Simulation summary

Within PBEsol, Ta₂AuAgS₆ [C2/m] is found to have a V/N of 17.9 Å3/atom.
Within EAM (force field), the (110) surface of Ti4Mo [I4/m] (10.1 Å film) is found to have a surface energy γ of 1.43 J/m².
Within LDA, TaNa₂CsSeS₃ [Cm] (remark: doubtful: it includes the strain energy of another functional's geometry) is found to have a ΔE_mix vs. I4̄2m CsNa₂TaS₄ and I4̄2m CsNa₂TaSe₄ of -1.879 meV/atom.
Within r²SCAN, AuAgIn [P3m1] is found to have an a-axis length of 3.188 Å and a lattice constant c of 26.78 Å.
Within optB86b-vdW, Ag₃Pd₂Pt [P3̄m1] is found to have a mean density of states in a window of roughly ±0.4 eV centred on E_F of 0.686 states/eV per atom.
Within r²SCAN, the (100) facet of In₂S₃ (diindium trisulfide) [Imm2] (11.8 Å film) is found to have an electron affinity χ of 4.52 eV.
Within PBEsol, Ta₂PbCdO₇ [Imma] is found to have a ΔE_mix vs. Fd3̄m Pb₂Ta₂O₇ and Fd3̄m Cd₂Ta₂O₇ of -33.88 meV/atom.
MnO [P-62m] was studied in r²SCAN (remark: doubtful), where its a-axis length equals 5.295 Å.
Neutral V_Ca (16-fold site) in Pt₆Ca₃B₂Si [C2/m] (36-atom cell, from the pure elements) was studied in PBEsol, where its E_f equals 2.30 eV.
Al_Ta in B1 tantalum(IV) carbide (1 in 16) was studied in vdW-DF-cx, where its mean density of states in a window of roughly ±0.4 eV centred on E_F equals 0.325 states/eV per atom.
Within r²SCAN, Zn₂In₂La₂TeSe₅ [Pm] is found to have a V/N of 31.7 Å3/atom.
Within HSE06, a (010)-oriented LiNaTe surface [Pnma] (4.6 Å film) is found to have a mean nearest-neighbor separation of 2.772 Å, a film thickness (nucleus to nucleus) of 2.108 Å and a minimum atomic pair distance r_min of 2.715 Å.
Within HSE06, neutral Al_Fe (13-fold site) in Al₂Fe₆B [P6̄2m] (27-atom cell) is found to have a mean density of states in a window of roughly ±0.4 eV centred on E_F of 0.293 states/eV per atom, a spin polarization near the Fermi level of -48.99 %, a total spin moment per cell of 42.96 μB and a maximum local spin moment of 2.877 μB.
Within HSE06, the (010) surface of Na2US3 [C2/m] (5.9 Å film) is found to have a computed band-gap energy of 2.25 eV.
Within r²SCAN, a (112̄0)-oriented TlRbS surface [P3m1] (10.7 Å film) is found to have an IP of 3.92 eV.
Within r²SCAN, a (110)-oriented RuCrNb₂ surface [P4/mmm] (6.6 Å film) is found to have a net spin moment of 0.41 μ_B/atom.
Within SevenNet-l3i5 (machine-learned potential), neutral P_Al (4-fold site) in Al₂NP [Pmn2₁] (32-atom cell, from the pure elements) is found to have an E_f of 1.49 eV.
Within LDA, a (110)-oriented In₅YCa₄ surface [P4/mmm] (8.0 Å film) (remark: doubtful: it includes the strain energy of another functional's geometry) is found to have a surface energy γ of 0.87 J/m².
a (112̄0)-oriented Ga₄CuIr₂Sr surface [R3̄m] (8.5 Å film) was studied in vdW-DF-cx (remark: doubtful), where its mean density of states in a window of roughly ±0.2 eV centred on E_F equals 0.391 states/eV per atom.
Al₃CuAg [I4mm] was studied in PET-OMat-S (machine-learned potential), where its polycrystalline shear modulus in the Voigt-Reuss-Hill approximation equals 10.69 GPa, its VRH Young's modulus equals 30.88 GPa, its C11 equals 134.4 GPa, its C12 equals 83.61 GPa, its C13 equals 68.95 GPa and its C33 equals 129.7 GPa.
Within GAM, neutral V_Au in HfAu₃NaTe₄ [P4̄3m] (36-atom cell, from the pure elements) is found to have an E_f of 0.40 eV.
Within PBEsol, neutral Siᵢ in CoHfSi [P4/nmm] (24-atom cell) is found to have a mean density of states in a window of roughly ±0.4 eV centred on E_F of 0.561 states/eV per atom.
a (010)-oriented Zr₅CN₄ surface [Immm] (4.6 Å film) was studied in AM05 (remark: doubtful), where its mean density of states in a window of roughly ±0.2 eV centred on E_F equals 0.409 states/eV per atom.
InPt₂Np₂ [P4/mbm] was studied in r²SCAN, where its mean density of states in a window of roughly ±0.2 eV centred on E_F equals 0.913 states/eV per atom, its spin polarization near the Fermi level equals 43.74 % and its maximum local spin moment equals 3.628 μB.
a (100)-oriented Cu₅Pt₂Ge surface [Pbam] (13.1 Å film) was studied in PET-OMat-S (machine-learned potential), where its surface energy γ equals 1.61 J/m².
P_S (3-fold site) in Al₅S₈ [F4̄3m] (1 in 32) was studied in mBEEF, where its mean density of states in a window of roughly ±0.4 eV centred on E_F equals 0.238 states/eV per atom.
The (010) surface of InAl3Sb4 [Cm] (6.6 Å film) was studied in HSE12, where its electron affinity χ equals 4.59 eV.
WNbC₂ [Imm2] was studied in r²SCAN, where its mean density of states in a window of roughly ±0.4 eV centred on E_F equals 0.495 states/eV per atom and its ΔE_mix vs. P6̄m2 WC and P6̄m2 NbC equals 15.62 meV/atom.
Zn₄Pd₅Ta [P4/mmm] was studied in r²SCAN, where its formation enthalpy equals -0.53 eV atom⁻¹.
PtSrPoO₆ [P312] was studied in PET-MAD-S 1.6 (machine-learned potential), where its V/N equals 15.0 Å3/atom.
SnRh₂Mg₄Ge [P6̄m2] was studied in r²SCAN, where its mean density of states in a window of roughly ±0.2 eV centred on E_F equals 0.332 states/eV per atom.
a (001)-oriented SiN₂ surface [Pa3̄] (4.4 Å film) was studied in PBEsol, where its computed band-gap energy equals 2.90 eV.